Simulation summary

## bare W(110), reaction MoO2Cl2 → MoOCl2* + O* at a full inhibitor layer of ethanol (bound by EtOH → C2H5O* + ½ H2; 6.7 per nm²), less one molecule per cell,, 1.48 nm² cell, gas at 10 Pa
transition-state theory on rev-vdW-DF2//r2SCAN+rVV10 results
remark: not checked against measurements; from a constrained structure, not a true saddle; other bonds change too; the adsorbed precursor is ionized, so this holds only at about one per cell; the reference layer relaxed to a lower form; the top may be a constrained point on the way into the layer; the top of the way in, as none of the reaction's own was located; with estimated vibrations
log10 of the net rate per site in s⁻¹ at 250 °C, for this reaction in the absence of competing ones: 4.1
log10 of the net rate per site in s⁻¹ at 400 °C, for this reaction in the absence of competing ones: 3.6
log10 of the net rate per site in s⁻¹ at 550 °C, for this reaction in the absence of competing ones: 2.9

## methylated amorphous SiO2 with 2.8 × 10¹⁴ Si-CH3/cm² and 1.4 × 10¹⁴ OH/cm² (SiOCH model), reaction O-H* + Co(iPr-amd)2 → O-Co(iPr-amd)* + HiPr-amd (Co(iPr-amd)2 = bis(N,N'-diisopropylacetamidinato)cobalt) at a full inhibitor layer of (dimethylamino)trimethylsilane (bound by SiMe3(NMe2) + H* → SiC3H9* + C2H7N; 0.7 per nm²), 1.45 nm² cell
rev-vdW-DF2//r2SCAN+rVV10 results
remark: not checked against measurements; one patch of a glass that a learned potential made; the slab may have a lower form
reaction energy from the separated reactants to the separated products: 0.37 eV

## clean amorphous HfO2, reaction Ru(dmbd)(CO)3 → RuC9H10O3* (in which its C bonds to the surface's O; Ru(dmbd)(CO)3 = tricarbonyl(2,3-dimethylbutadiene)ruthenium), 1.19 nm² cell
rev-vdW-DF2//r2SCAN+rVV10 results
remark: r2SCAN+rVV10 missed its lab check on barriers; one patch of a glass that a learned potential made
activation barrier relative to the adsorbed state: 0.57 eV
apparent activation energy relative to the separated reactants: -0.46 eV

## amorphous Al2O3 surface with an OH density of 7.2 nm⁻², reaction [C2H5O]* + MoF6 → F* + [C2H5O]MoF5 at a full inhibitor layer of ethanol (bound by EtOH + OH* → C2H5O* + H2O; 5.4 per nm²), 1.11 nm² cell, gas at 10 Pa
transition-state theory on r2SCAN+rVV10 results
remark: not checked against measurements; a higher saddle may lie on the way; from a constrained structure, not a true saddle; one patch of a glass that a learned potential made; the slab has a lower form; with estimated vibrations
log10 of the net rate per site in s⁻¹ at 400 °C, for this reaction in the absence of competing ones: 1.9

## bare Ru(0001) slab, reaction HfCp(NMe2)3 → Hf(C5H5)(NMe2)2* + NMe2* (HfCp(NMe2)3 = (cyclopentadienyl)tris(dimethylamido)hafnium) at a full inhibitor layer of butyltrihydroxysilane (bound by Si(nBu)(OH)3 → SiC4H11O3* + ½ H2; 5.1 per nm²), 1.57 nm² cell, gas at 10 Pa
transition-state theory on r2SCAN+rVV10 results
remark: not checked against measurements; a surface atom is drawn up, over an unknown barrier; from a constrained structure, not a true saddle; the final products' energy is unknown; with estimated vibrations
log10 of the net rate per site in s⁻¹ at 150 °C, for this reaction in the absence of competing ones: -69.3
log10 of the net rate per site in s⁻¹ at 250 °C, for this reaction in the absence of competing ones: -57.4
log10 of the net rate per site in s⁻¹ at 350 °C, for this reaction in the absence of competing ones: -49.3

## bare TiN(100) surface, full inhibitor layer of phenylphosphonic acid (bound by PhPO3H2 → PC6H6O3* + ½ H2), 1.78 nm² cell, 4.5 molecules per nm²
optB88-vdW//r2SCAN+rVV10 results
remark: r2SCAN+rVV10 missed its lab check on layers' densities and losses; its electronic state is in doubt
average energy change of the reaction per molecule: -3.40 eV

## bare Rh(111) slab, reaction [C6H6N]* + Ru(tmm)(CO)3 → [C6H6N]Ru(tmm)(CO)2* + CO (Ru(tmm)(CO)3 = tricarbonyl(trimethylenemethane)ruthenium) at a full inhibitor layer of aniline (bound by aniline → C6H6N* + ½ H2; 3.0 per nm²), less one molecule per cell,, 0.99 nm² cell
rev-vdW-DF2//r2SCAN+rVV10 results
remark: not checked against measurements; from a constrained structure, not a true saddle; its electronic state is in doubt; r2SCAN+rVV10's magnetism here may be an artefact
apparent activation energy relative to the separated reactants: -0.15 eV
activation barrier relative to the adsorbed state: 0.50 eV

## amorphous MoO3 with 4.1 OH per nm² (a model of molybdenum's native oxide), carrying the product of Mo(MeCp)(CO)2(NO) → Mo(MeCp)(CO)(NO)* + CO, H2 adsorbed, 1.46 nm² cell
transition-state theory on HSE06-D3(BJ)//r2SCAN+rVV10 results
remark: not checked against measurements; its electronic state is in doubt; one patch of a glass that a learned potential made; the precursor's own reaction is doubtful
log10 of the molecular desorption rate constant in s⁻¹ at 150 °C: 12.9
log10 of the molecular desorption rate constant in s⁻¹ at 250 °C: 12.9
log10 of the molecular desorption rate constant in s⁻¹ at 350 °C: 13.0
log10 of the molecular desorption rate constant in s⁻¹ at 450 °C: 13.0

## bare Mo(110) slab, reaction Hf(MeCp)2Me2 → HfC12H13* + H* + CH3* + CH3* (in which further bonds part too; Hf(MeCp)2Me2 = dimethylbis(methylcyclopentadienyl)hafnium), 1.12 nm² cell, gas at 10 Pa
transition-state theory on optB88-vdW//r2SCAN+rVV10 results
remark: r2SCAN+rVV10 missed its lab check on sticking probabilities; a higher saddle may lie on the way; crowded by its periodic images; other bonds change too; the adsorbed molecule has a nearly broken bond
log10 of the net rate per site in s⁻¹ at 150 °C, for this reaction in the absence of competing ones: 4.1
log10 of the net rate per site in s⁻¹ at 250 °C, for this reaction in the absence of competing ones: 4.1
log10 of the net rate per site in s⁻¹ at 350 °C, for this reaction in the absence of competing ones: 4.0
log10 of the net rate per site in s⁻¹ at 450 °C, for this reaction in the absence of competing ones: 4.0

## Si(100)-(2×1), with one OH and one H on each dimer, and every OH on the same side of the row, reaction O-[C3H9Si]* + HfCl4 → O-HfCl3* + [C3H9Si]Cl at a full inhibitor layer of (dimethylamino)trimethylsilane (bound by SiMe3(NMe2) + H* → SiC3H9* + C2H7N; 3.4 per nm²), less one molecule per cell,, 1.18 nm² cell, gas at 10 Pa
transition-state theory on r2SCAN+rVV10 results
remark: not checked against measurements; with estimated vibrations
log10 of the net rate per site in s⁻¹ at 150 °C, for this reaction in the absence of competing ones: -15.3
log10 of the net rate per site in s⁻¹ at 250 °C, for this reaction in the absence of competing ones: -12.6
log10 of the net rate per site in s⁻¹ at 350 °C, for this reaction in the absence of competing ones: -10.7

## Si0.5Ge0.5(100) with OH on each dimer's Si and H on its Ge, on alternate sides of the row, reaction O-[C3H9Si]* + MoCl5 → O-MoCl4* + [C3H9Si]Cl at a full inhibitor layer of (dimethylamino)trimethylsilane (bound by SiMe3(NMe2) + H* → SiC3H9* + C2H7N; 3.3 per nm²), 1.22 nm² cell
HSE06-D3(BJ)//r2SCAN+rVV10 results
remark: not checked against measurements; a higher saddle may lie on the way; an electron may have moved between the precursor and the surface; from a constrained structure, not a true saddle; one random arrangement of the alloy
apparent activation energy relative to the separated reactants: 2.98 eV

## model of the native oxide film on cobalt, wurtzite CoO(0001) with bridging OH at a surface density of 5.7 nm⁻², reaction Ru(tmm)(CO)3 → C7H5O3Ru* + H* (by C-H scission, and then H2O leaves to the gas; Ru(tmm)(CO)3 = tricarbonyl(trimethylenemethane)ruthenium) at a full inhibitor layer of 3-hexyne (bound by hexyne + H* → C6H11*; 2.8 per nm²), 1.40 nm² cell
optB88-vdW//r2SCAN+rVV10 results
remark: not checked against measurements; an unconfirmed saddle; this method nearly closes the oxide's gap
apparent activation energy relative to the separated reactants: 2.08 eV
activation barrier relative to the adsorbed state: 2.59 eV
inhibitor-induced shift in transition-state energy (inhibited minus uninhibited surface, each at its best site): 1.88 eV

## amorphous Si3N4, surface groups: 4.3 NH2/nm² + 4.3 NH/nm², reaction [C8H17O3P]H* + HfCl4 → [C8H17O3P]HfCl3* + HCl at a full inhibitor layer of octylphosphonic acid (bound by OctPO3H2 + NH2* → PC8H18O3* + NH3; 4.3 per nm²), 1.16 nm² cell, gas at 10 Pa
transition-state theory on optB88-vdW//r2SCAN+rVV10 results
remark: not checked against measurements; from a constrained structure, not a true saddle; its edge-sharing tetrahedra may be unusually reactive; one patch of a glass that a learned potential made; the slab has a lower form; the top may be a constrained point on the way into the layer; with estimated vibrations
Arrhenius activation energy at 250 °C, relative to the adsorbed state: 1.69 eV
log10 of the surface reaction rate constant relative to the adsorbed state, k in s⁻¹, T = 250 °C: -5.1
decadic logarithm of the reaction probability per incident molecule at 250 °C: -17.2

## hydroxylated wurtzite ZnO(0001), with 5.6 bridging OH per nm², reaction [C4H9S]* + MoO2Cl2 → Cl* + [C4H9S]MoO2Cl at a full inhibitor layer of butanethiol (bound by BuSH + OH* → C4H9S* + H2O; 5.5 per nm²), less one molecule per cell,, 1.44 nm² cell
HSE06-D3(BJ)//r2SCAN+rVV10 results
remark: not checked against measurements; in the adsorbed product the ligand only bridges to the surface; other bonds change too; the polar slab has an unscreened field
energy change of reaction from isolated reactants to adsorbed products: -0.80 eV

## bare Cu(110) slab, reaction Ru(EtCp)2 → C14H17Ru* + H* (by C-H scission; Ru(EtCp)2 = bis(ethylcyclopentadienyl)ruthenium) at a full inhibitor layer of (dimethylamino)trimethylsilane (bound by SiMe3(NMe2) → SiC5H14N* + ½ H2; 1.9 per nm²), 1.08 nm² cell
optB88-vdW//r2SCAN+rVV10 results
remark: not checked against measurements
apparent activation energy relative to the separated reactants: 1.13 eV
activation barrier relative to the adsorbed state: 2.13 eV
inhibitor-induced shift in transition-state energy (inhibited minus uninhibited surface, each at its best site): 1.21 eV
energy change of reaction from isolated reactants to adsorbed products: 0.26 eV

## amorphous Ta2O5 (4.7 OH per nm²) that has undergone O-H* + MoO2Br2 → O-MoO2Br* + HBr, reaction MoO2Br* + H2 → MoHO2* + HBr, 1.27 nm² cell
rev-vdW-DF2//r2SCAN+rVV10 results
remark: not checked against measurements; one patch of a glass that a learned potential made; the precursor's own reaction is doubtful; the slab has a lower form
apparent activation energy relative to the separated reactants: 1.45 eV
energy change of reaction from isolated reactants to adsorbed products: 1.17 eV
reaction energy from the separated reactants to the separated products: 1.46 eV
desorption energy E_des of the gas-phase product: 0.29 eV